Computed values

With rev-vdW-DF2, we obtain for PH₃ adsorbed on RhAl(110) exposing both Al and Rh atoms (remark: this method missed its lab check) an adsorption energy (negative if bound) of -1.59 eV. Calculations on the gas-phase ion-pair formation e⁻ + Mg(thd)2 → Mg(thd)⁺ + thd⁻ + e⁻ (thd: 2,2,6,6-tetramethyl-3,5-heptanedionato) with PBE0-D3(BJ)//ωB97X-D3(BJ) (remark: not checked against measurements) yield a thermochemical threshold energy at 0 K of 8.54 eV.